{"formula": "splitting of CH3C(O)2CHC(C)O* into co-products CH3C(CH)(O)O* and CCO* on the (10-11) face of ruthenium", "xc": "rev-vdW-DF2", "length of the breaking C-C bond at the TS [Å]": 2.10, "transition-state imaginary-mode wavenumber with immobile slab atoms, sign dropped [cm^-1]": 482, "q_ads(TS), net Bader charge [e]": -1.79, "ZPE(TS) − ZPE(reactant state) [eV]": -0.08}
{"formula": "breakdown of CH3CH already adsorbed on Al/Co-terminated CoAl(110) into CH3* and CH*", "xc": "rev-vdW-DF2", "length of the breaking C-C bond at the TS [Å]": 1.94, "transition-state imaginary-mode wavenumber with immobile slab atoms, sign dropped [cm^-1]": 452, "q_ads(TS), net Bader charge [e]": -0.82, "ZPE(TS) − ZPE(reactant state) [eV]": 0.00}
{"formula": "the reaction cyclo[C(CH2CH3)(O)CHCHCHCH]* → CH3CH2C(O)CHCHCHCH* on Ir(111)", "xc": "rev-vdW-DF2", "length of the breaking C-C bond at the TS [Å]": 2.19, "transition-state imaginary-mode wavenumber with immobile slab atoms, sign dropped [cm^-1]": 409, "q_ads(TS), net Bader charge [e]": -0.43, "ZPE(TS) − ZPE(reactant state) [eV]": -0.08}
{"formula": "the reaction CH3C(O)2CC(C)O* → CH3C(O)O* + CC(C)O* on Mo(110)", "xc": "rev-vdW-DF2", "length of the breaking C-C bond at the TS [Å]": 2.08, "transition-state imaginary-mode wavenumber with immobile slab atoms, sign dropped [cm^-1]": 396, "q_ads(TS), net Bader charge [e]": -3.03, "ZPE(TS) − ZPE(reactant state) [eV]": -0.05}
{"formula": "CCHCHCCHC(C)O(ads) → CCHCHCCHCO(ads) + C(ads) on Rh(211)", "xc": "rev-vdW-DF2", "length of the breaking C-C bond at the TS [Å]": 1.77, "transition-state imaginary-mode wavenumber with immobile slab atoms, sign dropped [cm^-1]": 500, "q_ads(TS), net Bader charge [e]": -1.35, "ZPE(TS) − ZPE(reactant state) [eV]": -0.11}
{"formula": "CCN* dissociation into CN* and C* on the Ni/Si-terminated NiSi(111) surface", "xc": "rev-vdW-DF2", "length of the breaking C-C bond at the TS [Å]": 2.38, "transition-state imaginary-mode wavenumber with immobile slab atoms, sign dropped [cm^-1]": 130, "q_ads(TS), net Bader charge [e]": -2.94, "ZPE(TS) − ZPE(reactant state) [eV]": -0.08}
{"formula": "splitting of CF2C(O)CC(CF)O* into co-products CF2C(O)CCO* and CF* on the (111) face of copper", "xc": "rev-vdW-DF2", "length of the breaking C-C bond at the TS [Å]": 2.13, "transition-state imaginary-mode wavenumber with immobile slab atoms, sign dropped [cm^-1]": 312, "q_ads(TS), net Bader charge [e]": -1.58, "ZPE(TS) − ZPE(reactant state) [eV]": -0.09}
{"formula": "the reaction CHCHCHCHC* → CHCHCH* + CHC* on Al/Ni-terminated NiAl(110)", "xc": "rev-vdW-DF2", "length of the breaking C-C bond at the TS [Å]": 2.16, "transition-state imaginary-mode wavenumber with immobile slab atoms, sign dropped [cm^-1]": 310, "q_ads(TS), net Bader charge [e]": -2.62, "ZPE(TS) − ZPE(reactant state) [eV]": -0.08}